GGA-PBEsol predicts that hexagonal Ti₄MoN₃ (space group No. 194) has a volume of 11.1 Å^3/atom.

PW91 predicts that trigonal GaAlSbBi (space group No. 156) has a volume of 32.0 Å^3/atom.